Simulation summary

Pd9Sn2Bi (space group P4/mmm), Pb(Sn), 1 in 4 by PBEsol -> DOS near EF (about ±0.4 eV) 0.348 states/eV per atom
TiCo (space group Pm-3m), Ir(Co), 1 in 16 by r²SCAN -> DOS near EF (about ±0.4 eV) 0.650 states/eV per atom, spin polarization P close to the Fermi level 63.06 %, net spin magnetization integrated over the cell 13.9 μB, maximum atom-resolved spin moment 1.340 μB
YAuSi (space group Pnma) by PBEsol -> Debye temperature (elastic) 308.6 K
MgAgCl3 (space group P21/m), neutral V(Ag), 40-atom cell by B1WC (remark: doubtful) -> net spin magnetization integrated over the cell 1 μB
Cr3Mn3O8 (space group C2/m), neutral V(Mn) (4-fold site), 28-atom cell by r²SCAN (remark: not the ground state) -> net spin magnetization integrated over the cell 39 μB, maximum atom-resolved spin moment 4.171 μB
fluorite-type radium fluoride, (110) surface plane, 4.5 Å film by HSE06 -> surface energy σ 0.35 J/m²
AgMnInTe3 (space group P1) by HSE06 -> theoretical maximum gap around the Fermi energy 1.278 eV, theoretical E_LUMO − E_HOMO 1.278 eV, maximum atom-resolved spin moment 4.575 μB
MnIr5 (space group Cmmm), (010) surface, 11.4 Å film by PBEsol -> DOS near EF (about ±0.2 eV) 1.017 states/eV per atom, spin polarization P close to the Fermi level 14.53 %, maximum atom-resolved spin moment 2.141 μB
tetragonal calcium chloride, Y(Ca), 1 in 8 by HSE06 -> theoretical maximum gap around the Fermi energy 5.458 eV, theoretical E_LUMO − E_HOMO 1.211 eV, net spin magnetization integrated over the cell 1 μB, maximum atom-resolved spin moment 0.515 μB; vs experiment: undoped CaCl2 (Pnnm): band gap 10.5 eV (single crystal, XPS and quantum yield)
Zr2Co6B (space group Fm-3m), Cu(Co), 1 in 24 by HSE06 (remark: doubtful: the cell isn't fully relaxed) -> ΔE_sub 0.08 eV
cadmium diphosphide (space group Pna21), Fe(P) (site 1 of 2), 1 in 16 by r²SCAN -> cell length a 9.986 angstrom, b 5.393 angstrom, c-axis lattice parameter 5.219 angstrom, ⟨d⟩ from the doped site to its 2 NNs 2.224 angstrom, volume change per atom 0.103 %
Rh6CuNiAl4 (space group I4/mmm) by PBEsol -> formation energy from the elements -0.70 eV per atom
LaGaAl (space group P63/mmc), Pb(Ga), 1 in 8 by r²SCAN -> ΔE_sub 0.34 eV
FePt5 (space group P-62m), (10-10) surface plane, 12.4 Å film by HSE06 -> work function Φ 5.11 eV
2H-silver aluminate, Ru(Ag), 1 in 8 by r²SCAN -> net spin magnetization integrated over the cell 2.938 μB
full-Heusler MnCo2Si, Au(Mn), 1 in 8 by HSE06 (remark: doubtful: the average over energy may be far from the value at the Fermi level itself, and can even change the other way) -> spin polarization P close to the Fermi level 46.64 %
Cd2SnSe2S2 (space group P1) by SOGGA11-X (remark: doubtful: it includes the strain energy of another functional's geometry) -> ΔE_mix vs. I-4 Cd2SnSe4 and I-4 Cd2SnS4 1.728 meV per atom
Li2EuGeS4 (space group I-42m), (100) surface, 9.7 Å film by r²SCAN -> electron affinity (EA) 4.03 eV
Sr2CuP2O8 (space group C2/m), (001) surface plane, 18.8 Å film by PBEsol+DMFT (remark: not the ground state) -> theoretical VBM–CBM gap 3.82 eV
AsTe2, (0001) thin film, about 11 Å thick, with S for the outermost Te by PBEsol (remark: doubtful) -> DOS near EF (about ±0.2 eV) 0.425 states/eV per atom
InGa3N2Sb2 (space group R3m), neutral Ga vacancy (next to 4 Sb), 32-atom cell by r²SCAN -> average outward movement of the atoms coordinating the defect site -0.337 angstrom, greatest distance moved by any host atom 0.381 angstrom
Sn2Ge2S3Se5 (space group P3m1), In substituting for Sn (next to 6 Se), 1 in 6 by rMS-RPBEl (remark: doubtful: it includes the strain energy of another functional's geometry) -> ΔE_sub 0.38 eV
RuInI6 (space group C2), sheet, 1 layer by HSE06+D3(BJ) -> net magnetization 0.12 μB/atom
IrAg2Zn8 (space group Immm), (010) surface, 10.1 Å film by r²SCAN (remark: doubtful) -> DOS near EF (about ±0.2 eV) 0.298 states/eV per atom
silica (space group P1), Cd(Si) (site 2 of 4), 1 in 8 by TPSSh -> theoretical maximum gap around the Fermi energy 3.622 eV, theoretical E_LUMO − E_HOMO 0.862 eV, net spin magnetization integrated over the cell 2 μB, maximum atom-resolved spin moment 0.630 μB; vs experiment: undoped SiO2 (quartz, P3121): band gap 9.0 eV (approximate)
ordered Sn0.125Si0.875C (space group Fmm2), In(Si) (site 1 of 3), 1 in 14 by DD-RSH-CAM -> theoretical E_LUMO − E_HOMO 0.000 eV
Nb8Ni (space group I4/mmm), (100) surface plane, 9.6 Å film by r²SCAN -> average nearest-neighbor distance 2.640 angstrom, distance between the top and bottom atomic planes of the slab 7.796 angstrom, closest atom–atom distance 2.358 angstrom
Ta2Mo3 (space group P4/mmm) by EAM (force field) -> cell volume per atom 16.5 Å³/atom
Ti2RuAu (space group P4/mmm), Zr(Ti), 1 in 16 by r²SCAN -> ΔE_sub 0.05 eV
VMo2 (space group I4/mmm), (001) surface plane, 18.4 Å film by HISS -> work function Φ 3.93 eV
V4GeSe8 (space group F-43m) by PBEsol -> DOS near EF (about ±0.4 eV) 0.528 states/eV per atom, spin polarization P close to the Fermi level -11.42 %, maximum atom-resolved spin moment 0.971 μB
Fe2GeO5 (space group Cmcm), (001) surface plane, 14.2 Å film by r²SCAN -> electron affinity (EA) 6.37 eV